| compound | space group | method | result |
|---|---|---|---|
| Hf3MoCN3 | Pm-3m, no. 221 | PBEsol | C44 132.4 GPa; largest local spin magnetic moment μ_spin 0.555 μB; Poisson's ratio from the Hill-averaged bulk and shear moduli 0.258; vL (polycrystal) 6.314 km s⁻¹; S-wave velocity of the polycrystalline material 3.607 km s⁻¹; Debye temperature derived from elastic moduli 532.4 K |
| BaSrZn2SiSn | P3m1 | PET-MAD-S 1.6 (machine-learned potential) | C44 31.85 GPa; Poisson's ratio from the Hill-averaged bulk and shear moduli 0.204; vL (polycrystal) 4.253 km s⁻¹; S-wave velocity of the polycrystalline material 2.594 km s⁻¹; Debye temperature derived from elastic moduli 282.4 K |
| CdLuAsS | R3m, no. 160 | PET-MAD-S 1.6 (machine-learned potential) | C44 8.96 GPa; Poisson's ratio from the Hill-averaged bulk and shear moduli 0.404; vL (polycrystal) 3.348 km s⁻¹; S-wave velocity of the polycrystalline material 1.345 km s⁻¹; Debye temperature derived from elastic moduli 149.0 K |
| NbRh2Al | P4/mmm, no. 123 | PET-OMAD-S (machine-learned potential) | C44 111.9 GPa; Poisson's ratio from the Hill-averaged bulk and shear moduli 0.295; vL (polycrystal) 5.934 km s⁻¹; S-wave velocity of the polycrystalline material 3.200 km s⁻¹; Debye temperature derived from elastic moduli 438.7 K |
| Sr2GeSiN4 | I-4 | MACE-MPA-0+D3(BJ) (machine-learned potential) | C44 84.50 GPa; Poisson's ratio from the Hill-averaged bulk and shear moduli 0.272; vL (polycrystal) 6.784 km s⁻¹; S-wave velocity of the polycrystalline material 3.796 km s⁻¹; Debye temperature derived from elastic moduli 528.3 K |
| LuAu2AgGa2 | P-3m1, no. 164 | MACE-MPA-0 (machine-learned potential) | C44 17.09 GPa; Poisson's ratio from the Hill-averaged bulk and shear moduli 0.372; vL (polycrystal) 3.143 km s⁻¹; S-wave velocity of the polycrystalline material 1.418 km s⁻¹; Debye temperature derived from elastic moduli 179.0 K |
| RbMgAgTe2 | I-4m2, no. 119 | PET-OMat-S (machine-learned potential) | C44 5.22 GPa; Poisson's ratio from the Hill-averaged bulk and shear moduli 0.313; vL (polycrystal) 2.506 km s⁻¹; S-wave velocity of the polycrystalline material 1.306 km s⁻¹; Debye temperature derived from elastic moduli 135.6 K |
| Ca2NiAuN | P4/mmm, no. 123 | HSE06 | C44 35.09 GPa; Poisson's ratio from the Hill-averaged bulk and shear moduli 0.275; vL (polycrystal) 4.576 km s⁻¹; S-wave velocity of the polycrystalline material 2.549 km s⁻¹; Debye temperature derived from elastic moduli 321.6 K |